DFT results

Calculations on BaGa₂Si₂ in Cmcm with SevenNet-l3i5 (machine-learned potential) yield a formation energy of -0.32 eV/atom.